Simulation summary

compound & space group & system & method & remark & result & expt. \\
\hline
Li2CoCl4 & Cmmm, No. 65 & -4.5% (001) biaxial strain & r²SCAN & doubtful & hole mass (harmonic mean over directions) 6.447 m_e & - \\
WRe3Se5Te3 & P3m1, No. 156 & - & HSE & - & largest spin moment on one atom 0.889 μB & - \\
ZrTiNb2N4 & C2/m, No. 12 & +1% axial strain in the [100] direction & MACE-MPA-0 (machine-learned potential) & - & volume 11 Å³ per atom & - \\
In4SeS3 & P3m1 & - & HSE06@PBE & - & theoretical band gap 1.4 eV & - \\
Ga4AlN5 & I-4 & - & MACE-MPA-0 (machine-learned potential) & without LO-TO splitting & top optical phonon 675 cm⁻¹ & - \\
LaYAl2O6 & R32, No. 155 & - & revPBE & doubtful & hole mass (harmonic mean over directions) 1.006 m_e & - \\
Si4CGe3 & Amm2, No. 38 & - & GGA-PBEsol & - & lattice constant a 3.702 Å; lattice constant b 7.448 Å; lattice constant c 10.50 Å; density 3.926 g/cm³; mean distance to the nearest neighbour 2.159 Å & - \\
YSc4N5 & I4/m, No. 87 & - & GGA-PBEsol & - & lattice constant a 7.190 Å; lattice constant c 4.567 Å; density 4.765 g/cm³; mean distance to the nearest neighbour 2.210 Å; shortest distance from Sc to its first shell of neighbours 2.192 Å; longest distance from Sc to its first shell of neighbours 2.288 Å & - \\
O3-NaCrO2 & R-3m & -2% uniaxial strain along [1-100] & GGA-PBE & not the ground state & net moment 0.8 μB per atom & - \\
Rb2CsScF6 & I4/m & +2.4% biaxial strain in the (110) plane & DFT-LDA & - & mean electron mass 0.49 electron masses & - \\
nickelous oxide (NiO) & R-3m, No. 166 & - & GGA-PBEsol & - & lattice constant a 2.923 Å; lattice constant c 7.090 Å; density 7.093 g/cm³; mean distance to the nearest neighbour 2.060 Å; shortest distance from O to its first shell of neighbours 2.060 Å; longest distance from O to its first shell of neighbours 2.060 Å & a = 4.18 Å (NaCl type, rhombohedrally distorted), density 6.853 g/cm³ (trigonal, 300 K, X-ray density) \\
NbW2TaSi5 & Cm, No. 8 & - & rev-vdW-DF2 & - & energy of formation -0.2 eV per atom & - \\
Hg6S5Se & P3m1, No. 156 & - & Stillinger-Weber (force field) & - & lowest optical phonon at the zone centre (negative if imaginary) 25.41 cm⁻¹ & - \\
W2MoSi6 & C222 & +0.5% biaxial strain in the (001) plane & GGA-PBE & - & lattice constant a 4.640 Å; lattice constant b 8.045 Å; lattice constant c 6.615 Å; density 8.503 g/cm³; mean distance to the nearest neighbour 2.571 Å; shortest distance from Si to its first shell of neighbours 2.564 Å & - \\
VSnSe4 & - & two-dimensional structure, uniaxial strain of +1% in the sheet plane, transverse to the shortest primitive vector & r²SCAN & doubtful & net moment 0.2 μB per atom & - \\
KLaHf2O6 & Amm2, No. 38 & - & r²SCAN & - & theoretical band gap 4.1 eV & - \\
hexagonal La2O3 & P-3m1 & - & HSE & - & theoretical band gap 5.3 eV & band gap 5.4 eV \\
cubic perovskite strontium hafnium oxide & - & - & SevenNet-0+D3(BJ) (machine-learned potential) & - & volume 14 Å³ per atom & - \\
InBAl2Sb4 & Pmm2, No. 25 & - & PET-OMAD-S (machine-learned potential) & - & energy of formation 0.1 eV per atom & - \\
Eu4SrSe5 & C2/m, No. 12 & - & PBE+U & - & lattice constant a 14.67 Å; lattice constant b 4.424 Å; lattice constant c 10.83 Å; β of the conventional cell 119.5 ° & - \\
Pb2SnTiO6 & P4mm & - & GGA-PBE & doubtful: the cell is unstable against strain in DFT & shear modulus (Hill average) 36.90 GPa; Young's modulus (Hill average) 97.73 GPa; elastic constant C11 237.3 GPa; elastic constant C12 66.10 GPa; elastic constant C13 75.39 GPa; elastic constant C33 75.84 GPa & - \\
Sc2CS & R3m, No. 160 & lattice parameters set to In2CS values & GGA-PBE & - & theoretical band gap 0.9 eV & - \\
Y2Se2Te & I-4m2, No. 119 & pressure: 2 GPa & GGA-PBEsol & - & change in volume -3.661 % & - \\
HfTiN2 & P4/mmm, No. 123 & - & GGA-PBEsol & - & energy of formation -1.9 eV per atom & - \\